r²SCAN+rVV10 gives OsClF3 (P-1) an energy above hull of 29 meV/atom, a cohesive energy of 4.07 eV/atom, a density of 5.70 g/cm³ and a formation energy with spin-orbit coupling of -1.560 eV/atom.

r2SCAN gives CaMgAgGe2 (I-4m2, tetragonal) a mean interband ε2 from 800 to 2500 nm of 8.1.